Simulation summary

CsSmSiS4 [P212121] | r2SCAN+rVV10 (remark: 4f levels left out) | calculated least direct gap: 3.18 eV
monoclinic CuCaCsH₄ [P2₁/m] | HSE06 | calculated least direct gap: 3.79 eV | calculated band gap with spin-orbit coupling: 3.41 eV
trigonal VSrTeO₆ [P3̄1c] | r2SCAN | calculated least direct gap: 0.91 eV | calculated band gap with spin-orbit coupling: 0.89 eV
trigonal Np₂HgBr₆ [P3̄1m] | HSE06 | calculated least direct gap: 3.21 eV
triclinic C₁₅H₁₅F₃N₂O₂S [P1̄] | HSE06 | calculated least direct gap: 3.85 eV | calculated band gap with spin-orbit coupling: 3.76 eV
YTaPt2Sn2 [Pmn21] | HSE06 | calculated least direct gap: 1.22 eV | calculated band gap with spin-orbit coupling: 0.96 eV | calculated least direct gap with spin-orbit coupling: 1.14 eV
ludwigite-type Ni₂CoO₅B | HSE06 | calculated least direct gap: 3.14 eV
Na2Ge(OH)6 [R-3] | r2SCAN+rVV10 | calculated least direct gap: 4.98 eV
rhombohedral sodium hexafluoroindate [R3̄] | HSE06 | calculated least direct gap: 7.64 eV | calculated band gap with spin-orbit coupling: 7.58 eV
orthorhombic HgCu₂GeTe₂S₂ [Fmm2] | HSE06 | calculated least direct gap: 0.56 eV | calculated band gap with spin-orbit coupling: 0.38 eV | calculated least direct gap with spin-orbit coupling: 0.50 eV
hexagonal Zn₂AuCa₂P₃ [P6₃/mmc] | HSE06 | calculated least direct gap: 0.07 eV | calculated band gap with spin-orbit coupling: 0.00 eV
hexagonal Mo₂Rb₃Cl₉ [P6₃/mmc] | HSE06 | calculated least direct gap: 3.62 eV